DFT results

Within r2SCAN meta-GGA, trigonal scandium hafnium tin boride (ScHf<sub>8</sub>Sn<sub>3</sub>B<sub>12</sub>) (space group P-3m1) is found to have an enthalpy of formation of -0.9 eV atom⁻¹.
Within r2SCAN+rVV10, ZnGa2Se2S2 (space group C2) is found to have a shear elastic modulus of 30 GPa and a modulus of elasticity in tension of 75 GPa.
The (010) facet of orthorhombic Zr<sub>3</sub>NbMoMnGe<sub>3</sub> (space group Imm2) was studied in r2SCAN meta-GGA, where its E<sub>surf</sub> equals 1.7 J/m2.
tetragonal Ca<sub>2</sub>Cd<sub>2</sub>ZrSi<sub>3</sub>O<sub>12</sub> (space group I4<sub>1</sub>/acd) was studied in r2SCAN meta-GGA, where its shear elastic modulus equals 56 GPa and its modulus of elasticity in tension equals 150 GPa.
Within r2SCAN+rVV10, trigonal Hf<sub>16</sub>Ta<sub>2</sub>CdGa<sub>4</sub>C<sub>12</sub>Bi<sub>4</sub> (space group P-3m1) is found to have an equilibrium crystal shape (ECS) elongation of 1, a Wulff shape flatness of 8.4, a proportion of the equilibrium particle surface occupied by the dominant facet type of 82 %, a mean specific surface energy of the Wulff polyhedron of 0.53 J/m2 and a Wulff crystal sphericity of 0.47.
Within HSE06 hybrid DFT, trigonal CaPb<sub>2</sub>MgTe<sub>2</sub>O<sub>12</sub> (space group P-3) is found to have a calculated band gap of 3.1 eV.
Within r2SCAN+rVV10, rhombohedral Pd-Cu-Au-Sn compound Pd<sub>3</sub>Cu<sub>2</sub>Au<sub>4</sub>Sn (space group R-3m) is found to have a volume of 16 A^3/atom.
Within r2SCAN meta-GGA, tetragonal Li<sub>2</sub>NbNi<sub>9</sub>Zn<sub>4</sub>Sb<sub>2</sub> (space group I4/mmm) is found to have a K<sub>0</sub> of 93 GPa.
Within HSE06 hybrid DFT, triclinic beryllium cobalt oxide (BeCo<sub>23</sub>O<sub>24</sub>) (space group P1) is found to have an enthalpy of formation of -1.5 eV atom⁻¹.
tetragonal cesium sodium yttrium bromide (Cs<sub>2</sub>NaYBr<sub>6</sub>) (space group I4/m) was studied in r2SCAN meta-GGA, where its calculated band gap equals 4.8 eV.
Within r2SCAN+rVV10, tetragonal Hf<sub>3</sub>SiO<sub>8</sub> (space group I-42m) is found to have an equilibrium crystal shape (ECS) elongation of 1, a Wulff shape flatness of 1.08, a proportion of the equilibrium particle surface occupied by the dominant facet type of 30 %, a mean specific surface energy of the Wulff polyhedron of 1.86 J/m2, a formation energy of a 5 nm nanoparticle of -3.484 eV atom⁻¹ and a Wulff crystal sphericity of 0.95.
The (110) surface of Mg3Sc2Hf3O3N5 (space group P4/mmm) was studied in r2SCAN meta-GGA, where its E<sub>surf</sub> equals 1.4 J/m2.
The (110) facet of monoclinic Bi<sub>2</sub>Si<sub>2</sub>O<sub>7</sub> (space group C2/m) was studied in r2SCAN meta-GGA, where its E<sub>surf</sub> equals 0.6 J/m2.
Within r2SCAN+U, CoVO4 (space group C2/m) is found to have a formation energy of a surface O vacancy of 0.45 eV.
Within r2SCAN meta-GGA, rhombohedral neodymium protactinium oxide (NdPaO<sub>4</sub>) (space group R-3m) is found to have an enthalpy of formation of -4.0 eV atom⁻¹.
Within r2SCAN+rVV10, tetragonal K<sub>2</sub>MgSiS<sub>4</sub> (space group P4<sub>2</sub>/mcm) is found to have an enthalpy of formation of -1.3 eV atom⁻¹.
The (001) facet of tetragonal NaSr<sub>4</sub>O<sub>4</sub>F (space group I4/m) was studied in r2SCAN meta-GGA, where its E<sub>surf</sub> equals 0.6 J/m2.
rhombohedral CsSiF<sub>5</sub> (space group R3m) was studied in r2SCAN+rVV10, where its K<sub>0</sub> equals 13 GPa.
triclinic yttrium zirconium nitride (Y<sub>2</sub>Zr<sub>7</sub>N<sub>10</sub>) (space group P-1) was studied in r2SCAN meta-GGA, where its shear elastic modulus equals 146 GPa and its modulus of elasticity in tension equals 358 GPa.
triclinic Al<sub>2</sub>Ge<sub>5</sub>O<sub>13</sub> (space group P-1) was studied in r2SCAN+rVV10, where its calculated band gap equals 3.0 eV.
monoclinic cesium copper niobium telluride (Cs<sub>2</sub>CuNbTe<sub>4</sub>) (space group C2) was studied in r2SCAN meta-GGA, where its net magnetic moment μ equals 0.0 Bohr magnetons per atom.
hexagonal titanium manganese silicide (TiMnSi) (space group P-62m) was studied in r2SCAN meta-GGA, where its K<sub>0</sub> equals 124 GPa.
Within r2SCAN meta-GGA, orthorhombic thulium technetium nitride (TmTcN<sub>2</sub>) (space group Pnma) is found to have a shear elastic modulus of 160 GPa and a modulus of elasticity in tension of 394 GPa.
Within r2SCAN+rVV10, the (10-10) facet of NiAs-type MgTe is found to have an E<sub>surf</sub> of 0.6 J/m2.